Simulation summary

We ran PBEsol on trigonal RuAu [P-3m1, No. 164] and found that its bulk modulus B is 222 GPa.

When monoclinic BePb3S4 [C2/m, No. 12] is calculated with r2SCAN, the bulk modulus B is 29 GPa.

We ran Stillinger-Weber (force field) on Cd2ZnTe3 [Cmc21] and found that its bulk modulus B is 46 GPa.

We ran PBEsol on monoclinic V4CN3 [P2/m, No. 10] and found that its bulk modulus B is 344 GPa.

We ran PBEsol on orthorhombic Hf2ZrGa3 [Cmmm, No. 65] and found that its bulk modulus B is 122 GPa.

We ran SG4 on Li2ZnBr3Cl [Cm] and found that its bulk modulus B is 13 GPa.

We ran PBEsol on tetragonal TiGaAs [P4/nmm, No. 129] and found that its bulk modulus B is 114 GPa.

We ran PBEsol on hexagonal Ni2InSn [P63/mmc, No. 194] and found that its bulk modulus B is 130 GPa.

We ran PBEsol on tetragonal Y2WMo [P4mm, No. 99] and found that its bulk modulus B is 83 GPa.

When tetragonal Mn4RhAu3 [I4/mmm, No. 139] is calculated with r2SCAN (remark: not the ground state; doubtful: it relaxed to a cell whose proportions differ from the given one's by over 8%), the bulk modulus B is 132 GPa.

When monoclinic Na2AuCoO4 [Cm, No. 8] is calculated with CHGNet 0.3.0+D3(BJ) (machine-learned potential) (remark: doubtful: it relaxed to a cell whose proportions differ from the given one's by over 8%), the bulk modulus B is 44 GPa.

We ran PET-OMAD-S (machine-learned potential) on Ti3VC2As2 [P3m1] and found that its bulk modulus B is 175 GPa.

We ran PBEsol on Zr4Si4SeS3 [I4mm] and found that its bulk modulus B is 131 GPa.

When tetragonal Ru2Pt3Ag [P4/mmm, No. 123] is calculated with MACE-MPA-0 (machine-learned potential), the bulk modulus B is 215 GPa.

When Cd2HgZnSeS3 [Pmm2] is calculated with PBEsol, the bulk modulus B is 62 GPa.

When orthorhombic CoPd5GeSi2 [Amm2, No. 38] is calculated with PBEsol, the bulk modulus B is 191 GPa.

We ran PBEsol on Ba2CuAu [P63/mmc] and found that its bulk modulus B is 20 GPa.

When Ag2ZnTiTe4 [I-4] is calculated with PBEsol, the bulk modulus B is 50 GPa.

When rhombohedral KHBr2 [R-3m, No. 166] is calculated with HSE06, the bulk modulus B is 9 GPa.

We ran PBEsol on tetragonal CdZnGaAl2 [I4mm, No. 107] and found that its bulk modulus B is 70 GPa.

We ran PBEsol on cubic CoSnSb [F-43m, No. 216] and found that its bulk modulus B is 108 GPa.

We ran PBEsol on Ga5N2AsSb2 [Cm] and found that its bulk modulus B is 80 GPa.

We ran PBEsol on monoclinic Zn2Cd3SeS4 [Cm, No. 8] and found that its bulk modulus B is 65 GPa.

When hexagonal AgCuGa2O4 [P-6m2, No. 187] is calculated with PBEsol+U, the bulk modulus B is 158 GPa.

We ran PBEsol on orthorhombic Mg2InPN4 [Pmn21, No. 31] and found that its bulk modulus B is 151 GPa.

When orthorhombic CuAg [Pmmn, No. 59] is calculated with PET-OMAD-S (machine-learned potential), the bulk modulus B is 132 GPa.

When triclinic SnGe7Si4 [P1, No. 1] is calculated with PET-MAD-S 1.6 (machine-learned potential), the bulk modulus B is 69 GPa.

We ran PET-OMat-S (machine-learned potential) on Ta3W2Ti [P4/mmm] and found that its bulk modulus B is 189 GPa.

We ran PBEsol on orthorhombic VWAgPt [Pmmm, No. 47] and found that its bulk modulus B is 244 GPa.

We ran MACE-MPA-0 (machine-learned potential) on hexagonal ScPdSi [P-62m, No. 189] and found that its bulk modulus B is 122 GPa.

When hexagonal ZnAg6Al [P-6m2, No. 187] is calculated with MACE-MPA-0 (machine-learned potential), the bulk modulus B is 83 GPa.

When cubic TaTiW2 [Fm-3m, No. 225] is calculated with PET-OMAD-S (machine-learned potential), the bulk modulus B is 206 GPa.